PBEsol gives monoclinic MgAuBiTe$_3$ [P2$_1$/m, no. 11] a shortest distance between two atoms of 2.674 Å.